First-principles data

Formula; Symmetry; Method; Result
La2NiSi3; Pmm2; PBEsol; atomic volume 20.3 Å^3/atom
VRu2; Immm; MS2; "D(E) averaged from about 0.2 eV below to about 0.2 eV above EF 1.280 states/eV per atom; average Fermi velocity 3.412 10⁵ m/s"